Hf2Te3 (R-3); r²SCAN+rVV10; ρ: 8.91 g/cc; decomposition energy ΔE_d (compound minus competing phases): 11 meV/atom; cohesion energy: 5.08 eV atom⁻¹; density of states at the Fermi energy: 0.37 per eV per atom
Li6Tl2Pb (Cmmm), spin-restricted; DFT-r2SCAN; ρ: 6.14 g/cc; cohesion energy: 2.09 eV atom⁻¹; density of states at the Fermi energy: 0.319 per eV per atom